Compound & Symmetry & System & Functional & Remark & Result & expt. \\
\hline
InS$_{2}$Sc & No. 160 & biaxial ε$_{∥}$ = -3.6%, (0001) plane & BLYP & - & computed smallest direct gap 1.713 eV & - \\
Cu$_{2}$In & No. 15 & biaxial ε$_{∥}$ = -1.2%, (010) plane & hybrid DFT (HSE06) & - & density of states within about 0.2 eV of the Fermi level 0.246 states/eV per atom; energy relative to the unstrained cell 2.064 meV/atom; mean in-plane stress, positive in tension -1.916 GPa & - \\
ordered Cd$_{0.25}$Hg$_{0.75}$Te & No. 121 & pressure: 2 GPa & DFT (r2SCAN) & without LO-TO splitting & highest zone-center phonon frequency 160 cm-1 & - \\
GaSiO3 & P-31m & - & BEEF-vdW & without LO-TO splitting & highest zone-center phonon frequency 780 cm-1 & - \\
CuAl & P4/mmm & - & DFT (r2SCAN) & - & lowest optical phonon at the zone centre (negative if imaginary) 252.1 cm⁻¹ & - \\
Ba3MoO6 & C2/m & +1.5% biaxial strain in the (001) plane, other dimensions held & DFT (r2SCAN) & without LO-TO splitting & highest zone-center phonon frequency 741 cm-1 & - \\
BeCd$_{2}$S$_{2}$Te & No. 156 & - & hybrid DFT (HSE06) & - & computed smallest direct gap 0.814 eV & - \\
SnGe3Se3Te & Pm & - & HSEsol & - & computed band gap 0.9 eV & - \\
wurtzite ZnS & P63mc & +1.5% shear strain between [0001] and [1-100] & DD-RSH-CAM & - & computed band gap 4.1 eV & unstrained ZnS (2H, P63mc): band gap 3.91 eV (2 K, gap at Gamma) \\
CN$_{2}$VW$_{2}$ & No. 5 & pressure: 5 GPa & DFT-PBEsol & - & density of states within about 0.2 eV of the Fermi level 0.339 states/eV per atom & - \\
CdMg$_{3}$O$_{6}$Zn$_{2}$ & No. 156 & - & PET-MAD-S 1.6+D3(BJ) (machine-learned potential) & - & shear modulus (Hill average) 34.88 GPa; Young's modulus (Hill average) 95.85 GPa; elastic constant C11 180.7 GPa; elastic constant C12 104.5 GPa; elastic constant C13 99.24 GPa; elastic constant C33 175.3 GPa & - \\
ordered Sc$_{0.5}$Al$_{0.5}$N & No. 8 & using the ScGaN$_{2}$ cell parameters & DFT (r2SCAN) & - & lowest optical phonon at the zone centre (negative if imaginary) 160.8 cm⁻¹ & - \\
Cu$_{3}$HgIrMg & No. 160 & - & HISS & - & computed band gap 0.0 eV & - \\
GeO$_{4}$Zr & No. 109 & - & MACE-MPA-0 (machine-learned potential) & - & formation energy -2.5 eV/atom & - \\
Bi$_{2}$OTe$_{2}$ & No. 12 & - & r2SCAN+D3(BJ) & - & lowest optical phonon at the zone centre (negative if imaginary) 34.71 cm⁻¹ & - \\
AgBi$_{3}$S$_{6}$ & No. 2 & -0.8% strain applied along the [010] axis & DFT (r2SCAN) & - & lowest optical phonon at the zone centre (negative if imaginary) 31.01 cm⁻¹ & - \\
CaPRh & No. 194 & - & rev-vdW-DF2 & - & density of states within about 0.2 eV of the Fermi level 0.684 states/eV per atom & - \\
Al4P2AsSb & Amm2 & -1.5% biaxial strain in the (001) plane & DFT (r2SCAN) & - & volume 23 Å³/atom & - \\
ordered SrAuGe$_{0.5}$Si$_{0.5}$ & No. 99 & - & PET-OMat-S (machine-learned potential) & - & shear modulus (Hill average) 21.10 GPa; Young's modulus (Hill average) 54.39 GPa; elastic constant C11 72.90 GPa; elastic constant C12 16.17 GPa; elastic constant C13 36.55 GPa; elastic constant C33 64.25 GPa & - \\
SrZn5 & P6/mmm & - & DFT (r2SCAN) & without LO-TO splitting & highest zone-center phonon frequency 213 cm-1 & - \\
w-AsB & - & -4.5% strain applied along the [0001] axis & hybrid DFT (HSE06) & - & computed band gap 1.5 eV & unstrained AsB (zincblende, F-43m): band gap 1.82 eV \\
LaPt$_{4}$Zn & No. 216 & - & DFT-PBEsol & - & phonon-limited resistivity at 300 K 47 μΩ cm & - \\
CdLi$_{2}$Se$_{2}$SiTe$_{2}$ & No. 42 & - & DFT (r2SCAN) & - & mean electronic relative permittivity 5.854; long-wavelength refractive index (mean over directions) 2.420 & - \\
S$_{5}$Sn$_{4}$ & No. 87 & biaxial ε$_{∥}$ = +1.2%, (110) plane & DFT-PBEsol & - & density of states within about 0.2 eV of the Fermi level 0.432 states/eV per atom; energy relative to the unstrained cell 1.930 meV/atom; mean in-plane stress, positive in tension 1.075 GPa & - \\
Al$_{4}$FeNi$_{3}$ & No. 123 & +2.4% biaxial strain parallel to (100), zero out-of-plane strain & PET-OMAD-S (machine-learned potential) & - & energy relative to the unstrained cell 13.56 meV/atom; mean in-plane stress, positive in tension 7.357 GPa & - \\
S$_{4}$Se$_{2}$Sn$_{3}$ & No. 12 & -3% strain applied along the [010] axis & HSE06+D3(BJ) & - & volume 23 Å³/atom & - \\
CoIr & No. 70 & - & HISS & - & density of states within about 0.4 eV of the Fermi level 0.365 states/eV per atom; spin polarisation near the Fermi level 35.02 %; largest spin moment on one atom 2.320 μB & - \\
ordered In$_{0.5}$Al$_{0.5}$P$_{0.25}$As$_{0.75}$ & No. 160 & strained +3.38% in shear between [1-100] and [11-20] & DFT (r2SCAN) & - & lowest optical phonon at the zone centre (negative if imaginary) 44.37 cm⁻¹ & - \\
TaMoCo6 & P-6m2 & - & DFT (r2SCAN) & - & phonon-limited resistivity at 300 K 17 μΩ cm & - \\
α-quartz SiO2 & P3221 & - & hybrid DFT (HSE06) & - & computed band gap 7.7 eV & band gap 9.0 eV (quartz, approximate) \\
TiSi3C4 & Pmm2 & +1% biaxial strain in the (001) plane & DFT (LDA) & - & energy relative to the unstrained cell 2.278 meV/atom; mean in-plane stress, positive in tension 3.382 GPa & - \\
ordered CuIn$_{0.5}$Ga$_{0.5}$Se$_{2}$ & No. 82 & - & DFT (LDA) & - & energy of mixing from CuGaSe2 and CuInSe2 in the I-42d structure 3.291 meV/atom & - \\